First-principles data

Y2ZnSi [P21/m] by r²SCAN -> G-modulus 49.6 GPa, E-modulus 122 GPa, transverse contraction ratio 0.23, mass density 4.92 g/cc, bulk modulus B 75.9 GPa, Ranganathan–Ostoja-Starzewski anisotropy index 0.44
Bi2N2Se3 [P-1] by r²SCAN + SOC -> bandgap (r2SCAN, SOC included) 0.12 eV